{"formula": "free-standing Hf0.5Zr0.5O2 slab (parent phase: monoclinic P21/c, orientation: (010), cation layers: 5)", "case": "Hf and Zr in alternate planes, bare", "xc": "r2SCAN+rVV10", "remark": "not checked against measurements; it may have no barrier to the lower form; only metastable; the k-mesh can miss a band edge", "electron affinity (EA) from the bulk conduction band minimum, higher-vacuum-level face [eV]": 3.89, "bulk-referenced electron affinity (lower-vacuum-level side) [eV]": 3.71}
{"formula": "a free-standing (101) film of 8 cation layers cut from polar orthorhombic (Pca21) HfO2", "case": "polar axis c, with 3 H2O taken up on each face and 1 × (H⁺ taken off on the positive face and H⁺ added on the negative face) per 36 Å² cell", "xc": "r2SCAN+rVV10", "remark": "not checked against measurements; some molecules are loosely bound and turn easily; sensitive to the arrangement of H; the k-mesh can miss a band edge", "χ (bulk CBM, P⁺ surface) [eV]": 1.95, "electron affinity E_vac − EC (bulk EC, surface with negative bound polarization charge) [eV]": 0.95}
{"formula": "isolated slab of 4 cation layers cleaved from bulk rutile TiO2 (P42/mnm) along the (110) plane", "case": "2×1 cell, with 2 NH3 taken up on each face per 38 Å² cell", "xc": "one-shot HSE06 on r2SCAN+rVV10 orbitals and geometries", "remark": "not checked against measurements; sensitive to the arrangement of H; one-shot gaps come out too wide in this compound; the k-mesh can miss a band edge", "mean electron affinity of the two faces [eV]": 1.37, "computed band gap Eg (counting any surface states) [eV]": 4.05}
{"formula": "a free-standing (100) film of 6 cation layers cut from antipolar orthorhombic (Pbca) ZrO2", "case": "indexed on a 10.1 × 5.3 × 5.1 Å cell, at +1.5% biaxial strain, bare", "xc": "one-shot HSE06 on r2SCAN+rVV10 orbitals and geometries", "remark": "not checked against measurements; the k-mesh can miss a band edge", "χ (bulk CBM, two-surface average) [eV]": 3.12}